First-principles data

When HfWO5 [Pmc21] (on the lattice of TiWO5) is calculated with PBEsol, the avg. NN distance r_NN is 1.859 angstrom and the avg. NN distance at the Hf site (5 neighbors) is 2.006 angstrom. When Sc3InB [Pm-3m] (on the lattice of Sc3InN) is calculated with PBEsol, the avg. NN distance r_NN is 2.393 angstrom and the avg. NN distance at the B site (6 neighbors) is 2.210 angstrom.